First-principles data

With r²SCAN, we obtain for K3NaPu2O9 [P-3m1] a distance to the next valence band of its spin of 0.00 eV.